DFT results

Task: estimate the r2SCAN result for Hf1 N3 W2 (P2_1/m) (remark: without LO-TO splitting).
Answer: highest phonon wavenumber at q = 0 (without LO–TO splitting) 676 1/cm